Simulation summary

PET-OMAD-S (machine-learned potential) predicts that Hf2CN (No. 12) (P-3m1 site ordering) has a mean atomic volume of 12 Å3/atom.
GGA-PBE predicts that chalcopyrite CuGaS2 (I-42d) (started as Cc) has an energy relative to the I-42d phase of 0.000 meV/atom.
PET-OMat-S (machine-learned potential) predicts that Ta3Nb3C2N4 (No. 6) (ε_biax = -1% in the (010) plane) has an energy relative to the unstrained structure of 4.653 meV/atom and an average of the two in-plane principal stresses (tension taken as positive) of -6.229 GPa.
r²SCAN predicts that InGa2P3 (No. 119) (uniaxially strained by -3.6% along [100], zero transverse strain) (remark: without LO-TO splitting) has an ω_max(Γ) of 381 1/cm.
GGA-PBE predicts that Pt2HgSe3 (P-3m1) has an average DOS within approximately ±0.4 eV of the Fermi level of 0.184 states/eV per atom.
GGA-PBE predicts that PbTiSb2 (No. 160) (ε_[0001] = -1.2%, uniaxial) has an average transverse strain of 0.430 %.
revTPSS gives WMoSe3Te (P3m1) (-1.5% uniaxial strain along [1-100]) a calculated minimum direct band gap of 0.704 eV.
PBE+D3(BJ) predicts that CdCl2 (R-3m) has a frequency of the lowest Γ-point optical mode (negative values denote imaginary frequencies) of 127.3 1/cm, a mean electronic dielectric constant ε∞ of 3.470, a long-wavelength refractive index n∞ averaged over polarisation directions of 1.863 and a birefringence Δn (ne − no) of -0.164. In experiments on it, the refractive index is 1.714 (at 589 nm, least principal value).
LDA gives ordered Sc0.8Al0.2N (No. 166) (ε_biax = +2% in the (0001) plane) a mean atomic volume of 11 Å3/atom.
GGA-PBEsol predicts that Ga5Al3N8 (P3m1) has a mean atomic volume of 11 Å3/atom.
GGA-PBE gives ordered PdGe0.5Si0.5 (No. 51) an average DOS within approximately ±0.2 eV of the Fermi level of 0.256 states/eV per atom.
r²SCAN predicts that Na2LiS3 (No. 38) (ε_biax = -2% in the (001) plane) has an electron band mass of 0.32 m₀.
GGA-PBEsol predicts that AuBSi (No. 194) has a ΔHf of 0.5 eV atom⁻¹.
AM05 predicts that Sr2ZrFeO6 (No. 225) (remark: doubtful: it includes the strain energy of another functional's geometry) has a ΔHf of -2.6 eV atom⁻¹.
PET-OMat-S (machine-learned potential) gives dipalladium silicide (Pd2Si) (No. 58) (remark: doubtful: it relaxed to a cell whose proportions differ from the given one's by over 8%) a ΔHf of -0.5 eV atom⁻¹. When Pd2Si (P-62m) is measured, the formation enthalpy is -0.8297 eV/atom.
r²SCAN gives TaNO (C2/m) (+1.6% biaxial strain in the (001) plane, other dimensions held) a ⟨dNN⟩ of 1.963 Å, a shortest O nearest-neighbour distance of 1.923 Å and a longest O bond length in the first coordination shell of 2.004 Å.
GGA-PBEsol gives Al3PAs2 (No. 156) (at the lattice parameters of Ga3PAs2) an electron band mass of 0.31 m₀.
r²SCAN predicts that boron nitride (BN) (No. 194) (remark: doubtful) has a harmonic average of the effective mass of holes over crystal directions of 1.245 m₀.
GGA-PBE gives VNb3P4 (Pmm2) a ΔHf of -1.0 eV atom⁻¹.
MACE-MPA-0 (machine-learned potential) predicts that PdNiGeSi (No. 6) (remark: without LO-TO splitting) has an ω_max(Γ) of 339 1/cm.
PET-OMat-S (machine-learned potential) predicts that Pb3Si5C4Ge4 (No. 6) has an isotropic shear modulus μ (Hill approximation) of 29.07 GPa and a VRH-averaged elastic modulus E of 76.35 GPa.
PET-OMat-S (machine-learned potential) gives ordered Ti0.5Zr0.5N (No. 123) a mean atomic volume of 11 Å3/atom.
GGA-PBEsol gives InGa2AlO6 (No. 146) (ε_biax = -1.2% in the (0001) plane) an electron band mass of 0.25 m₀.
LDA predicts that barium yttrium niobate (Ba2YNbO6) (No. 225) (ε_biax = +1% in the (111) plane) (remark: doubtful: the result may have an error that comes from the set-up or the analysis) has a harmonic average of the effective mass of holes over crystal directions of 1.452 m₀.